Computed values

crystal	symmetry	theory	remark	ΔH_mix relative to VPd3 (Pm-3m) and TaPd3 (Pm-3m) [meV/atom]
TaV2Pd9	P-3m1	BLYP	doubtful: it includes the strain energy of another functional's geometry	-59.71